Calculated properties

crystal, symmetry, case, theory, remark, result
amorphous In-Zn oxide (In:Zn = 2:1), -, "O atom (bonded to 3 In at 2.07 to 2.16 Å), defect-free, quenched sample 7", LAK on r²SCAN geometries, such values missed their lab check; a learned potential made the glass, ¹⁷O quadrupole coupling C_Q (eQV_zz/h) 3.17 MHz
monoclinic HfO2, P21/c, "Mg_Hf-Nb_Hf pair, charge -2, spin 1/2, about C1 symmetry, nucleus: O with 1 Nb at 1.92 Å, 1 Mg at 2.05 Å and 1 Hf at 2.08 Å, 1.92 Å from the atom with the most spin", r²SCAN on HSE06 geometries, -, ¹⁷O quadrupolar coupling constant CQ 2.05 MHz; net spin within the atom's Voronoi cell 0.029 electrons
"aqueous reaction SiF3-N(SiH3)2 + F⁻ (Si–N cleavage, SiN_x cluster model)", -, "extra explicit waters: 4, etchant: 1 M, mechanism: associative", ωB97M-V/SMD//B3LYP-D4, "this method missed its lab check; no saddle was found, so a constrained structure stands in for it", "ΔE‡_el (separated reactants → TS1, Si-F bond formation) -30.9 kJ/mol"
interstitial niobium within the layer of free-standing single-layer 2H-WSe2, -, -, dielectric-dependent range-separated hybrid r²SCAN, the same atoms are lower as another defect; such values missed their lab check, (+/0) donor level above the valence band 1.33 eV; (+/0) donor level below the conduction band 1.25 eV; CTL (+1/0) w.r.t. vacuum -4.44 eV; (0/-) acceptor level above the valence band 1.93 eV; (0/-) acceptor level below the conduction band 0.65 eV; CTL (0/-1) w.r.t. vacuum -3.84 eV
Zr, P63/mmc, "indium diffusion via vacancies, substituting for Zr, as a complex with a vacant Zr site", PBEsol on r²SCAN geometries, the same calculation in r2SCAN missed its lab check on differences between solutes, activation energy of diffusion with equilibrium vacancies 2.94 eV; activation energy of diffusion at a fixed vacancy concentration 0.76 eV
bare α-Al2O3(0001), -, "band of the antisymmetric deformation of CH3 bonded to Si (mixed with the umbrella of CH3 bonded to N; antisymmetric deformation of CH3 bonded to N; 5 modes per cell) at the reacting site after the step SiMe2(NMe2)2 → SiMe2(NMe2)* + NMe2*, 1.4 nm² cell", GGA-PBEsol, "not checked against measurements; other bonds also changed, which the equation doesn't show; the product may have lower forms", IR band intensity per simulation cell (electric field along the surface normal) 5.3 km/mol
bond scission in Mo(NH3)P(PF3)2* to give Mo(NH3)P(PF3)* and PF3* on a β-Mo2N(001) slab terminated by Mo and N atoms, -, -, harmonic transition-state theory on RPBE//rev-vdW-DF2, "only an estimate, as no saddle converged", log10 of the forward rate coefficient in s⁻¹ at 200 °C -0.7; log10 of the forward rate coefficient in s⁻¹ at 300 °C 1.7; log10 of the forward rate coefficient in s⁻¹ at 400 °C 3.4; base-10 logarithm of the per-site reverse rate constant in s⁻¹ at 300 °C and unit coverages 4.2
alpha-MoTe2, -, Zn_Mo, G₀W₀@r²SCAN + r²SCAN+rVV10 relaxation energies, not converged with the cell's size; a doubtful quasiparticle; not checked against measurements, (+/0) donor level above the valence band 0.22 eV